1. Cl6LiTi2 [#162]: rev-vdW-DF2 theoretical minimum direct band gap 0.07 eV
2. Cs2NaLaAs2 [P-4m2]: HSE theoretical minimum direct band gap 1.97 eV
3. SbCl5·H2O [P1]: HSE theoretical minimum direct band gap 4.07 eV
4. AlBrO4Tm2 [#63]: GGA-PBE (remark: 4f levels left out) theoretical minimum direct band gap 4.62 eV
5. Cr3SnO6 [R-3]: r²SCAN+U theoretical minimum direct band gap 2.54 eV
6. Al2PtRb2S5 [#44]: HSE theoretical minimum direct band gap 3.51 eV
7. tricadmium silicate [#129]: HSE theoretical minimum direct band gap 2.52 eV
8. Fe3Li5O10Si2 [#5]: r²SCAN+U theoretical minimum direct band gap 1.36 eV
9. AgBr5Na4 [#166]: HSE theoretical minimum direct band gap 4.05 eV
10. BiBr2O2Y [#99]: HSE theoretical minimum direct band gap 3.79 eV
11. Se4SiSr2 [#4]: HSEsol theoretical minimum direct band gap 3.39 eV, ρ_calc 4.50 g/cc, energy above the lowest-energy combination of other phases -30 meV/atom
12. CuLiO2 [#166]: HSE06+D3 theoretical minimum direct band gap 2.82 eV, ρ_calc 5.22 g/cc